Computed values

compound & symmetry & system & functional & result \\
\hline
Si$_{15}$C$_{12}$N$_{4}$ & I-43m & - & HSE06 & computed minimum direct band gap 2.83 eV \\
Cs$_{8}$Te & I4/m & - & r2SCAN & computed band gap E$_{g}$ 0.00 eV \\
Ca$_{2}$LiSbO(101) slab & P4/mmm & - & r²SCAN+rVV10 & IP 3.02 eV \\
AuAgPd & Cmmm & - & r2SCAN & ΔE$_{f}$ -0.12 eV/atom \\
Na$_{2}$B$_{4}$O$_{7}$ & I4$_{1}$cd & - & r²SCAN, for one domain at 0 K & unsigned longitudinal piezoelectric modulus d in the c direction 17.5 pC/N \\
MoNiB2 & Pnma & (102) surface, no spin & r2SCAN & workfunction 4.14 eV \\
BiMg$_{2}$NaSe(101) slab & P2$_{1}$/c & - & r²SCAN+rVV10 & surface energy per unit area 0.45 J/m2 \\
delafossite GaAgO$_{2}$ & R-3m & carriers: holes, per-atom: 0.1 & r2SCAN & superconducting critical temperature T$_{c}$ at a hole concentration of 0.1 per atom in r2SCAN 0.0 K; r2SCAN superconducting transition temperature from anisotropic theory with 0.1 holes per atom 0.0 K; λ (r2SCAN, 0.1 holes/atom) 0.21; logarithmic average phonon frequency ω$_{log}$ at 0.1 holes per atom in r2SCAN 29.4 meV \\
HfCuTlSe$_{3}$ & Cmcm & - & r²SCAN+rVV10 & ΔE$_{f}$ -0.99 eV/atom \\
VAlO$_{4}$ & C2/m & - & r2SCAN & total magnetic moment per atom 0.00 μ_B/atom \\
Ga$_{9}$Mn$_{8}$Li$_{8}$SbTe$_{24}$ & I-4m2 & - & HSE06 & computed minimum direct band gap 1.32 eV; density 4.67 g/cm3; energy relative to competing phases 22 meV/atom \\
LiZnGeTaN$_{4}$ & I-4 & gap: HSE06, wavelength: 589, thickness: 500 & r²SCAN with independent particles and HSE06's gap & polarization anisotropy of the absorption onset 0.26 eV; abs. coeff. (589 nm) 0.00 per μm; theoretical maximum solar cell efficiency for a film 500 nm thick 0.1 %; ε$_{∞}$ (IPA) 5.45; Abbe's number 23.4 \\